Calculations on the etch step (*C)3Si(OH) + H2O(g) + H2O(g) → (*C)2Si(OH)2 + *CH + H2O(g) (H2O breaking the Si-C back bond, with a second H2O as the proton's relay) on 4H-SiC(0001) slab with one OH adsorbed on each top-layer Si atom (0.98 nm² cell) with r²SCAN+rVV10 (remark: on the hexagonally stacked one of this polytype's two terraces; the saddle covers only a later part of the step) yield a transition-state imaginary frequency ν‡ (lower limit) of 666 cm-1.